Calculated properties

Q: What does r2SCAN give for Ge substituting for Ga (next to 1 P and 3 Sb) in InGa3P3Sb (P3m1) (1 in 12)?
A: The lattice constant a is 4.055 Å, the lattice constant c is 13.37 Å, the mean distance from the doped site to its 4 nearest neighbours is 2.551 Å and the change in volume per atom is 0.426 %.